Task: estimate the MS0 result for a (0001) thin film of TaAlSi (t ≈ 11 Å, outermost Al atoms replaced with Ge) (remark: doubtful: the average over energy may be far from the value at the Fermi level itself, and can even change the other way).
Answer: N(E) within ~0.2 eV of E_F 0.516 states/eV per atom

Q: What does PET-OMat-S (machine-learned potential) give for LaScPtNiZn4 (Amm2)?
A: The V/N is 18.2 Å³/atom.

Task: estimate the r²SCAN+rVV10 result for a neutral Ni interstitial in Pd3NiSe4 (P42/m) (supercell of 32 atoms) (remark: doubtful: the average over energy may be far from the value at the Fermi level itself, and can even change the other way).
Answer: N(E) within ~0.4 eV of E_F 0.344 states/eV per atom

Q: What does optPBE-vdW give for Cs2KMoBr4Cl2 (I4/mmm)?
A: The formation energy per atom is -1.68 eV/atom.

Task: estimate the r²SCAN result for Cr replacing vanadium (site 4 of 4) in V15Ru (Pm-3m) (site fraction 1/30).
Answer: substitutional energy 0.20 eV

Q: What does PET-OMat-S (machine-learned potential) give for MgNd2Ni2 (P4/mbm)?
A: The V/N is 21.9 Å³/atom.

Q: What does HISS give for the (001) TiSnS4 surface (P21/c) (9.1 Å thin film)?
A: The calculated smallest direct gap is 1.343 eV.

Task: estimate the PBEsol result for the (010) MgCdHg3Te5 surface (Imm2) (9.2 Å thin film).
Answer: calculated smallest direct gap 0.949 eV